Computed values

Crystal, Space group, Functional, Result, experimental value
KAuO, I4/mmm, GGA-PBE, volume 22.8 Å³/atom, -
perovskite iron titanium trioxide, Pnma, r2SCAN+U, density 4.96 g/cm³; energy above competing phases 63 meV/atom, "FeTiO3 (ilmenite, R-3): density 4.7 g/cm³ (from specific gravity)"
POF2, P21, r2SCAN+D4, energy of formation -2.41 eV/atom, -
Tl₂Fe₂Mo₂O₁₃, P312, r²SCAN, energy of formation -1.48 eV/atom, -
Mn₂NI, R3̄m, r²SCAN, largest atomic moment 3.94 μB; magnetisation 0.00 T; lead of parallel spins over the best other order -371 meV per magnetic atom, -
α-strontium monouranate, -, HSE, calculated least direct gap 3.90 eV, -
As6O5Cl8, P1, r2SCAN+D4, density 3.01 g/cm³; energy above competing phases 30 meV/atom, -
lead chloride hydroxide (Pb(OH)Cl), Pnma, r2SCAN+rVV10, net moment 0.00 μB/atom, -
francium fluoride (FrF), Pm3̄m, r2SCAN+U, energy of formation -2.68 eV/atom, -
FeBrF2, P4/nmm, r2SCAN+rVV10, largest atomic moment 3.78 μB; magnetisation 0.00 T; lead of parallel spins over the best other order -163 meV per magnetic atom, -
Ta₃AlC₂ MAX phase, -, r²SCAN, calculated band gap 0.00 eV, -
LaRu₂P₂, I4/mmm, r²SCAN, volume 17.8 Å³/atom, -